At the r²SCAN level, a Ga atom (bonded to 6 O; 3.79 Å from the defect) at interstitial H (charge +1; as a hydroxyl; nearest metals Zn at 2.3 Å, In at 2.5 Å, Zn at 2.6 Å, Ga at 2.6 Å and Zn at 2.8 Å) in amorphous InGaZnO4 (remark: not checked against measurements; a learned potential made the glass; without the cell's charged background, about 0.2 eV higher per unit of positive charge; with the core hole its sign may differ) shows an initial-state Ga 1s binding-energy shift (relative to its element's mean in the defect-free film) of 0.17 eV and an initial-state Ga 1s binding-energy shift (relative to the same atom without the defect) of 0.01 eV.